{"formula": "rhombohedral GaAlPAs", "sg": "#160", "case": "-2% [0001] uniaxial strain", "xc": "DFT-r2SCAN", "lowest optical phonon at the zone centre (negative if imaginary) [cm⁻¹]": 76.71}
{"formula": "zircon-type ScVO4", "sg": "I41/amd", "xc": "DFT-PBEsol", "lowest optical phonon at the zone centre (negative if imaginary) [cm⁻¹]": 99.96}
{"formula": "trigonal Sc₂O₂Se", "sg": "#164", "xc": "MACE-MPA-0 (machine-learned potential)", "lowest optical phonon at the zone centre (negative if imaginary) [cm⁻¹]": 148.0}
{"formula": "orthorhombic Ga₂AlAsSb₂", "sg": "#44", "xc": "DFT-r2SCAN", "lowest optical phonon at the zone centre (negative if imaginary) [cm⁻¹]": 62.36}
{"formula": "Ti₂InC MAX phase", "case": "ε = -2.25% along [0001], all other strain components zero", "xc": "DFT-PBEsol", "lowest optical phonon at the zone centre (negative if imaginary) [cm⁻¹]": 72.90}
{"formula": "cubic TiIr₇", "sg": "#225", "case": "-2% biaxial strain parallel to (001)", "xc": "GFN1-xTB (tight binding)", "lowest optical phonon at the zone centre (negative if imaginary) [cm⁻¹]": 83.33}
{"formula": "orthorhombic CsCd₂", "sg": "#74", "xc": "DFT-PBEsol", "lowest optical phonon at the zone centre (negative if imaginary) [cm⁻¹]": 22.82}
{"formula": "cubic MgZrRu₄", "sg": "#216", "xc": "DFT-HSE06", "lowest optical phonon at the zone centre (negative if imaginary) [cm⁻¹]": 32.84}
{"formula": "cubic Ti₃SiC", "sg": "#221", "xc": "DFT-PBEsol", "lowest optical phonon at the zone centre (negative if imaginary) [cm⁻¹]": 144.8}
{"formula": "LaAlIn2O6", "sg": "R-3", "xc": "DFT-r2SCAN", "lowest optical phonon at the zone centre (negative if imaginary) [cm⁻¹]": 103.7, "mean electronic relative permittivity": 3.748, "long-wavelength refractive index (mean over directions)": 1.936, "birefringence (extraordinary less ordinary index)": -0.026}
{"formula": "cubic HfRuIrAl", "sg": "#216", "xc": "rev-vdW-DF2", "lowest optical phonon at the zone centre (negative if imaginary) [cm⁻¹]": 168.8}
{"formula": "wolframite InNbO₄", "xc": "CAM-B3LYP", "lowest optical phonon at the zone centre (negative if imaginary) [cm⁻¹]": 122.2}
{"formula": "cubic Ca₃PbF₈", "sg": "#221", "case": "(001) plane strained biaxially by +1.6%, remaining dimensions unchanged", "xc": "DFT-r2SCAN", "lowest optical phonon at the zone centre (negative if imaginary) [cm⁻¹]": 88.01, "mean electronic relative permittivity": 2.428, "long-wavelength refractive index (mean over directions)": 1.558, "birefringence (extraordinary less ordinary index)": -0.005}
{"formula": "tetragonal LaHg₃Al", "sg": "#107", "xc": "MACE-MPA-0 (machine-learned potential)", "lowest optical phonon at the zone centre (negative if imaginary) [cm⁻¹]": 26.64}
{"formula": "Ti2CuGe", "sg": "P4/mmm", "case": "-0.5% biaxial strain in the (001) plane", "xc": "DFT-r2SCAN", "lowest optical phonon at the zone centre (negative if imaginary) [cm⁻¹]": 122.5}
{"formula": "trigonal Pb₂ZnSe₂Te", "sg": "#164", "case": "fixed Pb₂CdSe₂Te cell", "xc": "DFT (LDA)", "lowest optical phonon at the zone centre (negative if imaginary) [cm⁻¹]": -58.07}
{"formula": "cubic ScRuCoIn", "sg": "#216", "xc": "DFT-r2SCAN", "lowest optical phonon at the zone centre (negative if imaginary) [cm⁻¹]": 158.4}
{"formula": "tetragonal BaMgAsBr", "sg": "#129", "case": "+2% biaxial strain parallel to (110)", "xc": "PET-OMAD-S (machine-learned potential)", "lowest optical phonon at the zone centre (negative if imaginary) [cm⁻¹]": 30.18}
{"formula": "tetragonal NbTi₂AlB", "sg": "#123", "xc": "DFT-HSE06", "lowest optical phonon at the zone centre (negative if imaginary) [cm⁻¹]": 171.4}
{"formula": "ZnPtAs", "sg": "F-43m", "xc": "DFT-HSE06", "lowest optical phonon at the zone centre (negative if imaginary) [cm⁻¹]": 136.7}
{"formula": "Heusler TiCo₂Al", "case": "+1% [110] uniaxial strain", "xc": "EAM (force field)", "lowest optical phonon at the zone centre (negative if imaginary) [cm⁻¹]": 169.6}
{"formula": "trigonal Na₂ThAs₂", "sg": "#164", "xc": "vdW-DF-cx", "lowest optical phonon at the zone centre (negative if imaginary) [cm⁻¹]": 107.8}
{"formula": "orthorhombic ScRhPtAu", "sg": "#47", "xc": "DFT-PBEsol", "lowest optical phonon at the zone centre (negative if imaginary) [cm⁻¹]": 98.52}
{"formula": "hexagonal Sc₃AuZn₃Si₂", "sg": "#189", "xc": "PET-MAD-S 1.6 (machine-learned potential)", "lowest optical phonon at the zone centre (negative if imaginary) [cm⁻¹]": 103.3}